Calculated properties

ZnZrNb2O8 (P2), antisite niobium on the zirconium sublattice (NbZr) / DD-RSH-CAM / (+1/0) defect level above the top of the valence band 4.29 eV / (+1/0) defect level below the bottom of the conduction band 1.53 eV / (0/−1) defect level above the top of the valence band 4.91 eV / (0/−1) defect level below the bottom of the conduction band 0.91 eV